DFT results

Compound, Space group, System, Method, Remark, Result, measured
SnGe, P-3m1, -, DFT (PBEsol), -, density of states N(E) averaged over approximately EF ± 0.2 eV 0.244 states/eV per atom; average Fermi velocity 4.469 10⁵ m/s, -
tetragonal CaMgIn, "I4/mmm, no. 139", -, DFT (r2SCAN), -, (ρλ)_c 25.08 10⁻¹⁶ Ω m², -
NiAs-type MgTe, P63/mmc, +3% shear strain between [1-100] and [11-20], DFT (PBEsol), -, static εr 19.0, "unstrained MgTe (β, wurtzite, P63mc): static permittivity 6.1"
Be2SnSiP4, I-4, +3% biaxial strain in the (001) plane, DFT (PBEsol), without LO-TO splitting, highest optical phonon frequency at Γ 586 1/cm, -
cubic Hf4N, "Pm-3m, no. 221", -, DFT (PBEsol), -, cell volume per atom 17.6 Å³/atom, -
NaTl3Br4, Cmmm, "+3% uniaxial strain along [010], other dimensions held", DFT (PBEsol), without LO-TO splitting, highest optical phonon frequency at Γ 115 1/cm, -
orthorhombic MgLaY, "Cmcm, no. 63", -, DFT (PBEsol), -, density of states N(E) averaged over approximately EF ± 0.2 eV 1.083 states/eV per atom; VRH shear modulus G 20.57 GPa; VRH Young's modulus 51.96 GPa; direction-averaged Drude plasma frequency 2.977 eV; ⟨ρλ⟩ (orientational average) 16.62 10⁻¹⁶ Ω m²; polycrystalline Poisson's ratio ν (Hill average) 0.263, -
monoclinic WTa2S2Se4, "Cm, no. 8", -, HSE06+D3(BJ), -, cell volume per atom 19.2 Å³/atom, -
orthorhombic Al6P5As, "C222, no. 21", -, DFT (PBEsol), -, "directionally averaged hole effective mass (harmonic mean) 0.323 m₀; VRH shear modulus G 44.39 GPa; VRH Young's modulus 113.3 GPa; polycrystalline Poisson's ratio ν (Hill average) 0.276; theoretical Vickers hardness (Hv, empirical model) 6.703 GPa", -
rhombohedral CdLa2SiO6, "R-3, no. 148", lattice parameters set to MgLa2SiO6 values, EV93, -, mean high-frequency relative permittivity 4.760; n∞ (orientational average) 2.182; optical birefringence (extraordinary minus ordinary) -0.059, -
monoclinic Na2LaBiSe2S2, "P2/m, no. 10", -, LDA (VWN), doubtful, average electron effective mass 0.37 m₀, -
cubic SrHfF6, "Fm-3m, no. 225", -, DFT (LDA), doubtful: it includes the strain energy of another functional's geometry, E_f -4.08 eV atom⁻¹, -
Cu4AlSn, F-43m, -, DFT (PBEsol), -, lowest zone-centre optic mode frequency (negative when imaginary) 14.40 1/cm, -
monoclinic Rb4K4SeS3, "Pm, no. 6", -, DFT (PBEsol), -, directionally averaged hole effective mass (harmonic mean) 1.525 m₀; VRH shear modulus G 9.77 GPa; VRH Young's modulus 25.10 GPa; highest Gamma-point phonon wavenumber of the calculated cell 189.8 1/cm; ΔH_mix relative to RbKS (Pnma) and RbKSe (Pnma) 1.886 meV atom⁻¹; polycrystalline Poisson's ratio ν (Hill average) 0.285, -
rhombohedral Sc2Co3Ga, "R-3m, no. 166", -, DFT (PBEsol), -, density of states N(E) averaged over approximately EF ± 0.2 eV 1.220 states/eV per atom; VRH shear modulus G 64.59 GPa; VRH Young's modulus 170.4 GPa; elastic constant C11 261.1 GPa; elastic constant C12 92.37 GPa; elastic constant C13 112.6 GPa, -
MgHgF4, P4/mmm, -, DFT (r2SCAN), -, E_f -2.61 eV atom⁻¹, -